Calculated properties

amorphous As41Se46S13 was studied in r2SCAN (remark: a learned potential made the glass), where its static dielectric constant equals 10.5. amorphous As48Ge6Se46 was studied in r2SCAN+D3 (remark: a learned potential made the glass), where its energy of formation per atom equals -0.0194 eV/atom. Within r2SCAN, amorphous Zn$_{0.52}$Ga$_{0.22}$Si$_{0.2}$In$_{0.06}$O$_{1.34}$ (remark: a learned potential made the glass) is found to have a static dielectric constant of 9.87. amorphous Si$_{0.26}$Te$_{0.74}$O$_{2}$ was studied in r2SCAN (remark: a learned potential made the glass), where its static dielectric constant equals 14.7. amorphous As$_{0.38}$Se$_{0.37}$Ge$_{0.25}$ was studied in r2SCAN with HSE06's shift (remark: a learned potential made the glass), where its n (λ = 1550 nm) equals 3.159. Within r2SCAN with HSE06's shift, amorphous GaSnInO$_{x}$ (Ga:Sn:In = 39:39:22) (remark: a learned potential made the glass) is found to have a n (λ = 633 nm) of 2.028. Within r2SCAN with HSE06's shift, amorphous C$_{3}$H$_{2}$ (mass density 2.467 g cm⁻³) (remark: a learned potential made the glass; this method failed a lab check: refractive index) is found to have a n (λ = 633 nm) of 2.896. amorphous Si$_{0.39}$Mg$_{0.35}$B$_{0.26}$O$_{1.52}$ was studied in r2SCAN with HSE06's shift (remark: a learned potential made the glass), where its calculated Tauc band gap equals 6.45 eV and its n (λ = 633 nm) equals 1.551. amorphous Ge18Sb12As8Se62 was studied in r2SCAN (remark: a learned potential made the glass), where its static dielectric constant equals 12.0. amorphous In$_{0.73}$Si$_{0.12}$Zn$_{0.1}$Hf$_{0.05}$O$_{1.54}$ was studied in r2SCAN with HSE06's shift (remark: a learned potential made the glass), where its n (λ = 633 nm) equals 2.021. Within r2SCAN+rVV10, amorphous Te$_{0.4}$S$_{0.27}$Sb$_{0.25}$Ge$_{0.08}$ (remark: a learned potential made the glass) is found to have a density ρ of 4.986 g/cc, an E of 20.7 GPa, a mean coordination of 2.53, a mean bond length of 2.645 angstrom and a ΔE$_{form}$ of -0.0843 eV/atom. Within r2SCAN with HSE06's shift, amorphous Zn$_{0.66}$Ga$_{0.17}$Ge$_{0.17}$O$_{1.26}$ (remark: a learned potential made the glass) is found to have a n (λ = 633 nm) of 1.954. amorphous silicon oxynitride (N/(N+O) = 0.25) was studied in r2SCAN+rVV10 (remark: a learned potential made the glass), where its density ρ equals 2.400 g/cc, its E equals 94.4 GPa, its average cation CN equals 3.98, its mean bond length equals 1.661 angstrom and its ΔE$_{form}$ equals -2.37 eV/atom. Within r2SCAN with HSE06's shift, amorphous Zn$_{0.39}$Hf$_{0.27}$In$_{0.22}$Zr$_{0.12}$O$_{1.5}$ (remark: a learned potential made the glass) is found to have a n (λ = 633 nm) of 2.078. Within r2SCAN+rVV10, amorphous In$_{0.77}$Si$_{0.23}$O$_{1.61}$ (remark: a learned potential made the glass) is found to have a density ρ of 5.883 g/cc, an E of 93.7 GPa, an average cation CN of 5.25, a mean bond length of 2.065 angstrom and a ΔE$_{form}$ of -2.08 eV/atom. Within r2SCAN+rVV10, amorphous hafnium scandium oxynitride (Sc/(Hf+Sc) = 0.41, N/(N+O) = 0.1) (remark: a learned potential made the glass) is found to have a density ρ of 7.591 g/cc, an E of 148 GPa, an average cation CN of 6.13, a mean bond length of 2.114 angstrom and a ΔE$_{form}$ of -3.54 eV/atom. amorphous As23S69Se8 was studied in r2SCAN with HSE06's shift (remark: a learned potential made the glass; this method failed a lab check: Tauc gap, between like materials), where its calculated Tauc band gap equals 2.16 eV. Within r2SCAN, amorphous Se$_{0.61}$Sb$_{0.3}$Ge$_{0.09}$ (remark: a learned potential made the glass) is found to have a static dielectric constant of 23.7. Within r2SCAN+rVV10, amorphous Sn65Ga35 oxide (remark: a learned potential made the glass) is found to have a density ρ of 6.268 g/cc, an E of 132 GPa, an average cation CN of 5.45, a mean bond length of 2.018 angstrom and a ΔE$_{form}$ of -1.82 eV/atom. amorphous As42Ge13Te25Se20 was studied in r2SCAN with HSE06's shift (remark: a learned potential made the glass), where its n (λ = 1550 nm) equals 3.603. Within r2SCAN with HSE06's shift, amorphous Al$_{0.46}$La$_{0.36}$Hf$_{0.18}$O$_{1.59}$ (remark: a learned potential made the glass) is found to have a calculated Tauc band gap of 5.74 eV and a n (λ = 633 nm) of 1.900. amorphous Si$_{0.68}$Y$_{0.18}$Al$_{0.14}$O$_{1.84}$ was studied in a learned potential, where its density ρ equals 2.790 g/cc, its number density equals 69.86 atoms/nm³ and its average cation coordination equals 4.434. Within r2SCAN, amorphous Zr$_{0.54}$Hf$_{0.38}$Ba$_{0.08}$O$_{1.92}$ (remark: a learned potential made the glass) is found to have a static dielectric constant of 21.1. Within r2SCAN, amorphous Al$_{0.58}$Si$_{0.24}$Nb$_{0.18}$O$_{1.8}$ (remark: a learned potential made the glass) is found to have a static dielectric constant of 8.40.